ordered Sn₀.₂Si₀.₈ in #119, on the lattice of GeSi4
functional: DFT-r2SCAN
computed electronic band gap: 0.15 eV

Pd5AuSn3 in P63/mcm, at 2.5 GPa
functional: DFT-HSE06
computed electronic band gap: 0.00 eV

Ca8Co in Fm-3m, +1.5% uniaxial strain along [110]
functional: DFT (LDA)
computed electronic band gap: 0.00 eV

Sc₃YN₂ in #194
functional: DFT-PBEsol
computed electronic band gap: 0.00 eV

Ca3Cu2Zn2P4 in P-3m1
functional: r2SCAN0
remark: doubtful
computed electronic band gap: 1.55 eV

CaAt₂ in #164, +1% biaxial strain in the (0001) plane
functional: MS1
computed electronic band gap: 3.54 eV

B₂PAs in #122
functional: DFT-HSE06
computed electronic band gap: 1.89 eV

MoRu₅CoAl₅ in #119
functional: rSCAN
computed electronic band gap: 0.00 eV

Ti₄CoO₈ in #12
functional: DFT-HSE06
computed electronic band gap: 0.00 eV

Ni₄AuSn₅ in #123
functional: PBEsol+DMFT
computed electronic band gap: 0.00 eV

BaMn2Al2 in I4/mmm
functional: HSE12
computed electronic band gap: 0.00 eV

Hg3Zn2S2Te3 in Imm2
functional: DFT-HSE06
computed electronic band gap: 0.54 eV